DFT results

[TM] ordered Mg0.6Zn0.4Se (I-4m2, no. 119), +1% uniaxial strain along [110]: strain energy = 0.214 meV atom⁻¹, uniaxial normal stress (compression negative) = 0.301 GPa
[DFT (PBEsol)] delafossite CuAlO2 (R-3m, no. 166), -2% uniaxial strain along [0001]: strain energy = 6.941 meV atom⁻¹, uniaxial normal stress (compression negative) = -11.02 GPa
[PBEsol+D3(BJ)] TeO3 (R-3c, no. 167), -4.5% biaxial strain in the (11-20) plane: strain energy = 51.91 meV atom⁻¹, mean in-plane stress σ∥ (positive = tensile) = -16.82 GPa
[PET-OMAD-S (machine-learned potential)] ScBiS3 (R3c, no. 161), -0.8% uniaxial strain along [1-100]: strain energy = 0.302 meV atom⁻¹, uniaxial normal stress (compression negative) = -0.500 GPa